DFT results

| crystal | space group | system | theory | remark | result |
|---|---|---|---|---|---|
| alpha-Al₂O₃ | - | platinum on the aluminum site (Pt_{Al}), charge 0, spin 1/2, about C1 symmetry, nucleus: O with 4 Al at 1.82 to 2.01 Å, 4.26 Å from the atom with the most spin | PBEsol on HSE06 geometries | the sign means little, as η is near 1 | ¹⁷O quadrupolar coupling constant C_Q 2.01 MHz |
| monoclinic InGaZnO₄ | No. 10 | tungsten on the indium site next to a gallium vacancy (W_{In}–V_{Ga}), Ga and Zn ordered in rows, charge -1, spin 1/2, on the In site with 6 O at a mean 2.19 Å, about C1 symmetry, nucleus: O with 1 W at 2.00 Å, 1 Ga at 2.09 Å and 2 In at 2.27 to 2.31 Å, 2.0 Å from the atom with the most spin | HSE | sensitive to the k-mesh; the sign means little, as η is near 1 | ¹⁷O quadrupolar coupling constant C_Q 1.40 MHz; quadrupole asymmetry parameter 0.99 |
| quartz-type GeO₂ | - | nitrogen on the oxygen site next to a hydrogen interstitial (N_{O}–Hᵢ), charge +1, spin 1/2, about C1 symmetry, nucleus: O with 2 Ge at 1.74 to 1.75 Å, 3.28 Å from the atom with the most spin | r2SCAN on HSE06 geometries | - | ¹⁷O quadrupolar coupling constant C_Q -7.13 MHz; atomic spin population (Voronoi partitioning) 0.007 electrons |
| baddeleyite-type HfO₂ | - | tungsten on the hafnium site next to an oxygen vacancy (W_{Hf}–V_{O}), charge +2, spin 1, on the O site with 3 Hf at a mean 2.08 Å, about C1 symmetry, nucleus: O with 1 W at 2.00 Å and 2 Hf at 2.12 to 2.14 Å, 2.0 Å from the atom with the most spin | r2SCAN on HSE06 geometries | the sign means little, as η is near 1 | ¹⁷O quadrupolar coupling constant C_Q 2.84 MHz |
| m-ZrO₂ | - | germanium on the zirconium site next to niobium on the zirconium site (Ge_{Zr}–Nb_{Zr}), charge -2, spin 1/2, about C1 symmetry, nucleus: O with 1 Nb at 2.15 Å and 3 Zr at 2.17 to 2.28 Å, 2.15 Å from the atom with the most spin | r2SCAN on HSE06 geometries | - | ¹⁷O quadrupolar coupling constant C_Q -0.98 MHz; atomic spin population (Voronoi partitioning) 0.027 electrons |
| beta-Ga₂O₃ | No. 12 | chlorine on the oxygen site next to iron on the gallium site (Cl_{O}–Fe_{Ga}), charge +1, spin 5/2, on the O site with 3 Ga at a mean 1.91 Å and the Ga site with 6 O at a mean 2.00 Å, about C1 symmetry, nucleus: O with 3 Ga at 1.88 to 2.09 Å and 1 Fe at 2.06 Å, 2.06 Å from the atom with the most spin | r2SCAN on HSE06 geometries | - | ¹⁷O quadrupolar coupling constant C_Q -2.64 MHz; atomic spin population (Voronoi partitioning) 0.101 electrons |
| HfZrO₄ | No. 7 | aluminum on the hafnium site next to nitrogen on the oxygen site (Al_{Hf}–N_{O}), polar orthorhombic phase, Hf and Zr in alternate (001) planes, charge +1, spin 1/2, on the O site with 2 Hf and 1 Zr at a mean 2.11 Å, about C1 symmetry, nucleus: O with 1 N at 1.40 Å, 1 Hf at 2.15 Å and 1 Zr at 2.29 Å, 1.4 Å from the atom with the most spin | r2SCAN on HSE06 geometries | - | ¹⁷O quadrupolar coupling constant C_Q -11.7 MHz; atomic spin population (Voronoi partitioning) 0.102 electrons |
| ZnO | - | silver on the zinc site next to nitrogen on the oxygen site (Ag_{Zn}–N_{O}), charge 0, spin 1, about C1 symmetry, nucleus: O with 3 Zn at 1.95 to 1.96 Å and 1 Ag at 2.15 Å, 3.57 Å from the atom with the most spin | r2SCAN on HSE06 geometries | the ground state is unsure | ¹⁷O quadrupolar coupling constant C_Q -0.89 MHz; atomic spin population (Voronoi partitioning) 0.131 electrons |
| rutile (TiO₂) | - | osmium on the titanium site (Os_{Ti}), charge +2, spin 1, about C2h symmetry, nucleus: O with 3 Ti at 1.90 to 1.97 Å, 5.44 Å from the atom with the most spin, mean of 2 alike | r2SCAN on HSE06 geometries | - | ¹⁷O quadrupolar coupling constant C_Q 1.31 MHz; atomic spin population (Voronoi partitioning) 0.001 electrons |
| MgO | - | nitrogen on the oxygen site next to nitrogen on the oxygen site (N_{O}–N_{O}), charge +1, spin 1/2, about D2h symmetry, nucleus: O with 6 Mg at 2.05 to 2.19 Å, 2.78 Å from the atom with the most spin, mean of 4 alike | DD-PBE0 on HSE06 geometries | this charge is never the stable one; the sign means little, as η is near 1 | ¹⁷O quadrupolar coupling constant C_Q 1.19 MHz |
| tetragonal ZrSiO₄ | No. 141 | aluminum on the silicon site next to a hydrogen interstitial (Al_{Si}–Hᵢ), charge -1, spin 1/2, about C1 symmetry, nucleus: O with 1 Si at 1.60 Å and 2 Zr at 2.19 to 2.20 Å, 2.19 Å from the atom with the most spin | r2SCAN on HSE06 geometries | this charge is never the stable one; the sign means little, as η is near 1 | ¹⁷O quadrupolar coupling constant C_Q -2.49 MHz |
| bixbyite In2O3 | Ia-3 | Ti on In's site next to interstitial O, charge +2, spin 1/2, on the In site with 6 O at a mean 2.19 Å, about C1 symmetry, nucleus: O with 1 Ti at 1.92 Å and 3 In at 2.23 to 2.36 Å, 2.46 Å from the atom with the most spin | r2SCAN on HSE06 geometries | - | ¹⁷O quadrupolar coupling constant C_Q 1.96 MHz; atomic spin population (Voronoi partitioning) 0.043 electrons |
| HfSiO4 | I41/amd | B on Si's site next to Ti on Hf's site, charge 0, spin 1/2, about Cs symmetry, nucleus: O with 1 Si at 1.64 Å, 1 Ti at 2.02 Å and 1 Hf at 2.31 Å, 2.84 Å from the atom with the most spin, mean of 2 alike | r2SCAN on HSE06 geometries | a lower, rearranged state exists | ¹⁷O quadrupolar coupling constant C_Q -3.17 MHz; atomic spin population (Voronoi partitioning) 0.021 electrons |
| alpha-quartz SiO₂ | - | iridium on the silicon site (Ir_{Si}), charge -1, spin 1, about C2 symmetry, nucleus: O with 1 Si at 1.60 Å and 1 Ir at 1.95 Å, 1.95 Å from the atom with the most spin, mean of 2 alike | r2SCAN on HSE06 geometries | - | ¹⁷O quadrupolar coupling constant C_Q -4.78 MHz; atomic spin population (Voronoi partitioning) 0.127 electrons |